Computed values

Q: What does r²SCAN give for monoclinic Au2ZnSiS4 [Pc]?
A: The avg. NN distance at the Au site (4 neighbors) is 2.711 angstrom.

Q: What does GGA-PBEsol give for monoclinic AuCdAlTe3 [Cm]?
A: The avg. NN distance at the Au site (4 neighbors) is 2.709 angstrom.

Q: What does r²SCAN give for AuCd2InSe4 [Cm]?
A: The avg. NN distance at the Au site (4 neighbors) is 2.700 angstrom.

Task: estimate the GGA-PBEsol result for monoclinic Au2GeSe3 [Cm].
Answer: avg. NN distance at the Au site (4 neighbors) 2.677 angstrom

Task: estimate the r²SCAN result for monoclinic MgAu2SiS2TeSe [Cc].
Answer: avg. NN distance at the Au site (4 neighbors) 2.661 angstrom

Task: estimate the HSE result for AuGaSTe [Cc].
Answer: avg. NN distance at the Au site (4 neighbors) 2.932 angstrom

Task: estimate the GGA-PBEsol result for monoclinic Au2HgSiSSe3 [Cm].
Answer: avg. NN distance at the Au site (4 neighbors) 2.637 angstrom

Task: estimate the r²SCAN result for Au2InSeS2 [Cc].
Answer: avg. NN distance at the Au site (4 neighbors) 2.584 angstrom